{"compound": "amorphous In-Ga-Zn oxide (In:Ga:Zn = 2:1:3)", "system": "Zn atom (bonded to 4 O at 1.87 to 2.04 Å) (the lower in coupling of 2 such), defect-free, quenched sample 7", "method": "LAK on r2SCAN geometries", "remark": "such values missed their lab check; a learned potential made the glass", "nuclear quadrupole coupling constant C_Q of ⁶⁷Zn [MHz]": -27.0}
{"compound": "amorphous Ga-Zn oxide (Ga:Zn = 1:1)", "system": "Zn atom (bonded to 4 O; 3.84 Å from the defect) at an O vacancy holding one H (charge -1; as H on metal; the missing O was bonded to 2 Ga and 1 Zn; nearest metals Ga at 1.4 Å, Ga at 2.0 Å, Zn at 2.0 Å, Ga at 3.3 Å and Ga at 3.5 Å)", "method": "HSE06 on r2SCAN geometries", "remark": "such values missed their lab check; a learned potential made the glass; metals trap two of the electrons; includes a lasting rearrangement of the glass", "nuclear quadrupole coupling constant C_Q of ⁶⁷Zn [MHz]": 27.6}